When CoCl₂/SiH₃N(CH₃)₂ thermal ALD of CoSi (CoCl₂ dosed first) on Co/Si-terminated CoSi(100) (doses: 10 Pa for 2 s then 100 Pa for 10 s, with 5 s purges) is calculated with a mean-field microkinetic model on rev-vdW-DF2 (worse than guessing on published processes) (remark: this model missed its lab check; growth from the precursor alone may be false; some by-products' volatility is assumed; saturation is unsure, as dense layers rebuild the surface; no growth of CoSi; that may be false, as this functional puts deposition too far uphill; growth may be false, as a reactant would probably just condense), the net Co growth per cycle at 100 °C is 0.049 atoms/nm² and the net Si growth per cycle at 100 °C is 0.099 atoms/nm².
When thermal ALD of CoSi2 on Si-terminated CoSi2(111) from CoCp(CO)2, then SiCl4, then H2 (doses: 10 Pa for 2 s then 100 Pa for 10 s then 100 Pa for 10 s, with 5 s purges) is calculated with a mean-field microkinetic model on optB88-vdW//rev-vdW-DF2 (worse than guessing on published processes) (remark: this model missed its lab check; growth from the precursor alone may be false; the model has no sink for the precursor's carbon, so any that stays limits growth; no growth of CoSi2, with solid C favoured; that may be false, as this functional puts deposition too far uphill; not yet steady), the net Co growth per cycle at 200 °C is 0.0063 atoms/nm², the net Si growth per cycle at 200 °C is 0.00 atoms/nm², the net Co growth per cycle at 300 °C is 0.045 atoms/nm² and the net Si growth per cycle at 300 °C is 0.0062 atoms/nm².
When thermal ALD of Co on Co(0001) from Co2(CO)8, then HCHO (doses: 10 Pa for 2 s then 100 Pa for 10 s, with 5 s purges) is calculated with a mean-field microkinetic model on r2SCAN+rVV10//rev-vdW-DF2 (worse than guessing on published processes) (remark: this model missed its lab check; the model has no sink for the precursor's carbon, so any that stays limits growth; saturation is unsure, as dense layers rebuild the surface; no growth of Co, with solid C favoured; that may be false, as this functional puts deposition too far uphill; a gap in growth may be false, as a full layer can jam in the model), the net Co growth per cycle at 100 °C is 0.00 atoms/nm², the net Co growth per cycle at 200 °C is 0.00 atoms/nm², the net Co growth per cycle at 300 °C is 0.00 atoms/nm² and the net Co growth per cycle at 400 °C is 0.00 atoms/nm².